DFT results

Within rev-vdW-DF2, CH3CH2OH* on Ru(0001) with C5H5 preadsorbed at 1.9 nm⁻² (cell cross-section 1.59 nm^2) (remark: this method missed its lab check on clean surfaces; the clean surface's cell may differ in width) is found to have a ΔΔE_ads vs. clean surface (positive = weaker binding) of 0.16 eV.
CH3O adsorbed on Mo(110) precovered with 1.7 PhEt per nm² (1.75 nm² cell, PhEt: ethylbenzene) was studied in rev-vdW-DF2 (remark: this method missed its lab check on clean surfaces; the search may have missed a lower arrangement of the layer; the clean surface's cell may differ in width), where its ΔΔE_ads vs. clean surface (positive = weaker binding) equals 0.21 eV.